DFT results

Within GGA-PBEsol, Y2SnN [R-3m] is found to have an electron-phonon resistivity at 300 K of 22.2 micro-ohm cm. WPd4 [I4/m] was studied in r2SCAN+rVV10, where its density of electronic states g(E) within roughly 0.4 eV on either side of the Fermi level equals 0.640 states/eV per atom.